clean (-111) face of ZrO2 in the monoclinic phase, Cl atom (in Cl3Ge; bonded to Ge) of reacted GeCl4 (split into Cl3Ge (on O and Zr) and Cl (on Zr)), at a coverage of 0.75/nm²; r2SCAN+rVV10 (remark: other products may be lower); d_Cl-Ge 2.10 Å; z coordinate relative to the highest non-hydrogen atom of the slab without adsorbate 3.3 Å
am-SiO2 with a surface OH concentration of 4.1 per nm², Cl atom (in Cl2Ge; bonded to Ge; one of 2 alike) of the adsorbed product of the step O-H* + O-GeCl3* → (O)2GeCl2* + HCl (earlier: GeCl4 binds at O-H and loses Cl as HCl), at a coverage of 0.69/nm²; r2SCAN+rVV10 (remark: one small patch, and a learned potential made the glass; the surface is metastable, as it has a lower form; the product may have lower forms); d_Cl-Ge 2.11 Å; z coordinate relative to the highest non-hydrogen atom of the slab without adsorbate -0.7 Å
HfO2(-111) (monoclinic, hydroxylated, 2.3 terminal OH nm⁻² + 2.3 bridging OH nm⁻²), Cl atom (bonded to Ge; accepting an H bond from O; one of 3 alike) of intact adsorbed GeCl4, at a coverage of 0.76/nm²; r2SCAN+rVV10 (remark: at best metastable, as a reacted form is lower); d_Cl-Ge 2.26 Å; r(H···A) as hydrogen-bond acceptor from O–H 2.06 Å; z coordinate relative to the highest non-hydrogen atom of the slab without adsorbate 1.2 Å